r²SCAN gives a random mixed crystal of (La0.75Gd0.25)2O3 (P-3m1) a ⟨d_NN(La–O)⟩ of 2.52 angstrom and a ⟨d_NN(Gd–O)⟩ of 2.45 angstrom.
r²SCAN gives a random alloy of Cu0.492Al0.508 (Fm-3m) a mean nearest-neighbour Cu–Cu distance of 2.66 angstrom, a ⟨d_NN(Cu–Al)⟩ of 2.63 angstrom and a mean nearest-neighbour Al–Al distance of 2.73 angstrom.
r2SCAN+rVV10 gives a random mixed crystal of Mo0.75Cr0.25Te2 (P6_3/mmc) a ⟨d_NN(Mo–Te)⟩ of 2.73 angstrom and a ⟨d_NN(Cr–Te)⟩ of 2.69 angstrom.
r²SCAN gives a random mixed crystal of Cu2Cd0.25Fe0.75GeSe4 (I-42m) a ⟨d_NN(Cd–Se)⟩ of 2.64 angstrom and a ⟨d_NN(Fe–Se)⟩ of 2.45 angstrom.
r2SCAN+U predicts that a random mixed crystal of Ca(V0.25Rh0.75)2O4 (Pnma) has a ⟨d_NN(V–O)⟩ of 2.03 angstrom and a ⟨d_NN(Rh–O)⟩ of 2.06 angstrom.
r2SCAN+rVV10 predicts that a random mixed crystal of Sb0.5Bi0.5Te (P-3m1) has a mean nearest-neighbour Sb–Sb distance of 2.90 angstrom, a ⟨d_NN(Sb–Bi)⟩ of 2.98 angstrom, a ⟨d_NN(Sb–Te)⟩ of 3.10 angstrom, a mean nearest-neighbour Bi–Bi distance of 3.05 angstrom and a ⟨d_NN(Bi–Te)⟩ of 3.15 angstrom.
r²SCAN gives a random mixed crystal of Co2Fe0.5Zr0.5Al (Fm-3m) a ⟨d_NN(Co–Fe)⟩ of 2.49 angstrom and a ⟨d_NN(Co–Zr)⟩ of 2.59 angstrom.
r2SCAN+U gives a random alloy of BiFe0.375Al0.625O3 (R3c) a ⟨d_NN(Fe–O)⟩ of 2.02 angstrom and a ⟨d_NN(Al–O)⟩ of 1.94 angstrom.
r2SCAN+rVV10 gives a random alloy of PtTe0.48S1.52 (P-3m1) a ⟨d_NN(Pt–Te)⟩ of 2.63 angstrom and a ⟨d_NN(Pt–S)⟩ of 2.41 angstrom.
r²SCAN gives a random mixed crystal of ZrTiN (Zr fraction 0.233) (Fm-3m) a ⟨d_NN(Zr–N)⟩ of 2.21 angstrom and a ⟨d_NN(Ti–N)⟩ of 2.15 angstrom.
r²SCAN gives a random mixed crystal of AgGa0.1Al0.9O2 (R-3m) a ⟨d_NN(Ga–O)⟩ of 1.98 angstrom and a ⟨d_NN(Al–O)⟩ of 1.92 angstrom.
r²SCAN gives a random mixed crystal of Nb0.75V0.25 (Im-3m) a mean nearest-neighbour Nb–Nb distance of 2.83 angstrom, a ⟨d_NN(Nb–V)⟩ of 2.78 angstrom and a mean nearest-neighbour V–V distance of 2.71 angstrom.
r2SCAN+U gives a random mixed crystal of V0.5Ru0.5O2 (Pmma) a ⟨d_NN(V–O)⟩ of 1.94 angstrom and a ⟨d_NN(Ru–O)⟩ of 1.97 angstrom.
r²SCAN gives a random mixed crystal of B0.969Mo0.031P (F-43m) a ⟨d_NN(B–P)⟩ of 1.97 angstrom and a ⟨d_NN(Mo–P)⟩ of 2.25 angstrom.
r2SCAN+U predicts that a random mixed crystal of (V0.125Al0.875)2O3 (R-3c) has a ⟨d_NN(V–O)⟩ of 2.00 angstrom and a ⟨d_NN(Al–O)⟩ of 1.92 angstrom.
r2SCAN+rVV10 gives a random mixed crystal of Sn0.857W0.143S2 (P-3m1) a ⟨d_NN(Sn–S)⟩ of 2.58 angstrom and a ⟨d_NN(W–S)⟩ of 2.45 angstrom.
r²SCAN gives a random mixed crystal of BaTi0.095Sn0.905O3 (Pm-3m) a ⟨d_NN(Ti–O)⟩ of 2.00 angstrom and a ⟨d_NN(Sn–O)⟩ of 2.07 angstrom.
r²SCAN gives a random mixed crystal of Ni0.254Co0.746 (Fm-3m) a mean nearest-neighbour Ni–Ni distance of 2.47 angstrom, a ⟨d_NN(Ni–Co)⟩ of 2.47 angstrom and a mean nearest-neighbour Co–Co distance of 2.47 angstrom.
r2SCAN+U gives a random mixed crystal of (V0.25Al0.75)2O3 (R-3c) a ⟨d_NN(V–O)⟩ of 2.01 angstrom and a ⟨d_NN(Al–O)⟩ of 1.93 angstrom.
r2SCAN+rVV10 gives a random mixed crystal of Sc2Te1.875S1.125 (Fddd) a ⟨d_NN(Sc–Te)⟩ of 2.90 angstrom and a ⟨d_NN(Sc–S)⟩ of 2.63 angstrom.
r²SCAN gives a random alloy of LaCu0.5Pd1.5Si2 (I4/mmm) a ⟨d_NN(Cu–Si)⟩ of 2.46 angstrom and a ⟨d_NN(Pd–Si)⟩ of 2.49 angstrom.
r²SCAN gives a random mixed crystal of Cu2Cd0.083Zn0.917GeSe4 (I-42m) a ⟨d_NN(Cd–Se)⟩ of 2.64 angstrom and a ⟨d_NN(Zn–Se)⟩ of 2.48 angstrom.
r²SCAN gives a random mixed crystal of NbAsP (P fraction 0.267) (I4_1md) a ⟨d_NN(Nb–As)⟩ of 2.62 angstrom and a ⟨d_NN(Nb–P)⟩ of 2.57 angstrom.
r²SCAN predicts that a random alloy of LiNb0.75Ta0.25O3 (R3c) has a ⟨d_NN(Nb–O)⟩ of 2.00 angstrom and a ⟨d_NN(Ta–O)⟩ of 2.00 angstrom.